| formula | space group | case | functional | remark | result |
|---|---|---|---|---|---|
| CsHoSe2 | No. 194 | - | PBE | 4f levels left out | calculated smallest valence-to-conduction band separation at the same k-point 2.58 eV |
| CaCdS4Si | No. 82 | - | HSE06 | - | calculated E_g 4.17 eV |
| Ag4Ba3KO8 | No. 139 | - | r²SCAN | - | magnetic moment per atom 0.00 Bohr magnetons per atom |
| MnO5Se2 | No. 15 | - | r2SCAN+U | - | largest site-resolved magnetic moment 4.26 μB; volume magnetization μ_0M 0.00 T; energy change from FM to the most stable non-FM ordering -3 meV per magnetic atom |
| cesium hydroxide | No. 36 | - | r2SCAN+rVV10 | - | volume 17.8 Å³/atom |
| MgNiSi2 | No. 63 | - | PBEsol | - | heat of formation -0.36 eV atom⁻¹ |
| Sr2FeO4 | I4/mmm | double counting: following, kelvin: 600 | PBEsol+DMFT at 600 K | - | magnetic-ion share of the DOS at whichever edge of that gap has the smaller share 0.0 % |
| Dy4La2O9 | No. 8 | - | r²SCAN | - | heat of formation -3.80 eV atom⁻¹ |
| Cl6CuRb2Rh | No. 225 | - | HSE06 | - | calculated smallest valence-to-conduction band separation at the same k-point 2.05 eV |
| manganese monoxide | No. 223 | - | r2SCAN+U | - | magnetic moment per atom 0.00 Bohr magnetons per atom |
| CsCl5 | I4/mmm | - | r2SCAN+rVV10 | - | volume 32.3 Å³/atom |
| AuF8K2Mn | No. 12 | - | HSE06+D3 | - | calculated E_g 4.19 eV |